DFT results

Calculations on VNbO5 [P4/nmm] with r²SCAN yield an electronic contribution to the dielectric constant from r2SCAN of 5.00.

With r2SCAN+rVV10, we obtain for the Bi2Sc3Se(010) surface [Fddd] a surface energy σ of 0.6 J m-2.

With r2SCAN, against HSE06's band edges, we obtain for a P_{S} center in CdAg2GeS4 [Pna21] a position of the defect's donor level below E_CBM of 1.74 eV, an ionization energy of the deepest defect level, measured from the nearer band edge of 0.97 eV and a dopant acceptor level above the VBM of 1.04 eV.

With r²SCAN, we obtain for CaAl2Si2-type Mg2BaAs2 a lowest energy change on exchanging the positions of two dissimilar atoms of 3.23 eV.

Calculations on Al2SnTe [P-4m2] with the study of doping limits (r2SCAN+rVV10, against HSE06's band edges) yield a p-type dopability limit above the valence band edge of 0.12 eV and an n-type pinning energy below the CBM of -0.03 eV.

Calculations on defect chalcopyrite In2HgTe4 with G₀W₀@r2SCAN yield a calculated minimum direct gap minus fundamental gap from G0W0, excluding exciton binding of 0.00 eV.

With r2SCAN+rVV10, we obtain for Hf3Al3C5 [P63/mmc] a formation energy from the elements of -0.7 eV per atom.

With r²SCAN, we obtain for Gd3BiO3 [C2/m] a calculated band gap of 0.6 eV.

With r²SCAN, we obtain for Fe5Si [P-3m1] a formation energy from the elements of -0.2 eV per atom.

With r²SCAN, we obtain for the Zr2S3(10-1) surface [C2/m] a DFT-r2SCAN adsorption energy of atomic hydrogen of 0.43 eV, an E_ads of OH (r2SCAN) of -1.033 eV and an E_ads(H) − E_ads(OH) (r²SCAN) of 1.46 eV.

Calculations on SnZn2SiAs4 [I-4] with r²SCAN yield a density ρ of 5.14 g/cm³, an energy relative to competing phases of 7 meV atom⁻¹ and a cohesive energy of the solid of 3.06 eV per atom.

Calculations on the Al3Zr2(001) surface [Fdd2] with r2SCAN+rVV10 yield a surface energy σ of 2.2 J m-2.

With PBEsol, we obtain for HoPtIn [P-62m] a ⟨γ⟩_Wulff of 1.32 J m-2, a dominant facet family's share of the equilibrium crystal shape (ECS) area of 47 %, a flatness of the crystal's equilibrium form of 1.107, an elongation of the equilibrium morphology of 1, an ECS sphericity of 0.96 and a formation energy of a 5 nm nanoparticle of -0.810 eV per atom.

Calculations on SnHf4C3 [P63/mmc] with PBEsol yield a shear elastic modulus of 133 GPa and a Young's modulus of 322 GPa.

Calculations on In3Cd2Co2Zr4 [Pbam] with r²SCAN yield a formation energy from the elements of -0.3 eV per atom.

With r²SCAN, we obtain for Pt2Si3 [P63/mmc] a lowest energy change on exchanging the positions of two dissimilar atoms of 1.59 eV.